Simulation summary

1. Cs2Ru(NO)(C2O4)Cl3 in P-1: r²SCAN ∂E_g/∂p -48.0 meV/GPa, theoretical band gap volume deformation potential 0.66 eV, theoretical volume deformation potential of the minimum direct band gap 0.71 eV, hydrostatic bulk modulus 13.8 GPa
2. CaV3O5 in P21/m: r²SCAN+U ∂E_g/∂p -15.2 meV/GPa, theoretical band gap volume deformation potential 2.62 eV, theoretical volume deformation potential of the minimum direct band gap 2.62 eV, d ln M/d ln V 0.24, hydrostatic bulk modulus 172 GPa